Crystal; Space group; Functional; Ionization energy (HSE06) [eV]; Electron affinity χ calculated with HSE06 [eV]
Al₂Te₃ (001) surface; No. 122; HSE06, as a correction to r2SCAN; 6.11; 3.01